First-principles data

formula & space group & case & functional & remark & result \\
\hline
alpha-quartz silica & - & complex formed by a substitutional S impurity at the O site and a native O interstitial & r2SCAN meta-GGA & S_O–O_i(+2) has rearranged away from the named sites; the host may rearrange around S_O–O_i(+2) & (2+/+) thermodynamic transition level above the valence band edge -0.04 eV \\
LaSeF (lanthanum fluoride selenide) & P6$_3$/mmc & substitutional Ni impurity at the La site & r2SCAN with HSE06 band edges & - & emission FWHM at room temperature for hole capture in charge state -2 0.45 eV \\
beta-gallium oxide & - & complex formed by a substitutional Cl impurity at the O site and a substitutional Cl impurity at the O site & HSE06 hybrid DFT & - & pair binding energy for Cl$_{O}^{+}$ + Cl$_{O}^{+}$ -> (Cl$_{O}$-Cl$_{O}$)$^{2+}$ (energy cost of separating the pair) -0.33 eV \\
gadolinium niobium oxide (Gd$_3$NbO$_7$) & Cmcm & - & r2SCAN meta-GGA & - & closest Nb–O contact distance 1.98 Å; closest Gd–O contact distance 2.23 Å \\
Ba3InSe4Br & I4/mcm & Sn on In's site, in the growth that favours it most & r2SCAN+rVV10 with HSE06 band edges & - & formation energy for E$_F$ in the middle of the band gap 0.33 eV \\
europium rhodium phosphide (EuRh$_2$P$_2$) & I4/mmm & neutral vacancy on the Eu sublattice, under europium-rich conditions & r2SCAN meta-GGA & - & E$_f$ (unrelaxed) 3.42 eV; ΔM$_{tot}$ 6.5 μ_B \\
Ba$_4$GaSbO$_8$ & Cmmm & neutral vacancy on the Ga sublattice, under gallium-rich conditions & r2SCAN meta-GGA & - & formation energy 8.21 eV \\
lanthanum iridium oxide (La$_5$Ir$_2$O$_{12}$) & C2/m & (1 1 -2) facet, O termination above IrO$_4$ & r2SCAN meta-GGA & - & mean tensile surface stress (τ$_{11}$ + τ$_{22}$)/2 1.0 N/m \\
ordered ferroelectric HZO & - & migration of the Au interstitial, q = -1 & r2SCAN meta-GGA & In r2SCAN a form with the displaced host atom further from the guest, or the host further rearranged, lies up to 0.1 eV below the lowest compact form & migration energy along [1 0 0] 1.19 eV; upper bound on the migration barrier in the (0 1 0) plane 1.25 eV; three-dimensional diffusion barrier (upper limit) 2.35 eV \\
Ag2CdGeS4 & Pna21 & (210) surface, ending in Ag over AgS & r2SCAN meta-GGA & - & out-of-plane displacement of outer silver atoms (positive away from the slab centre) -0.61 Å \\
CrN (chromium nitride) & P-6m2 & (0001) facet, a half layer of N termination above Cr & r2SCAN meta-GGA & - & Cr magnetic moment (topmost sites, within atomic spheres) 1.50 μ_B \\
calcium palladium gallium silicide (Ca$_2$Pd$_3$GaSi$_4$) & P-4m2 & (0 0 1) facet, a half layer of Ca termination above Si & r2SCAN meta-GGA & - & work function φ 2.73 eV \\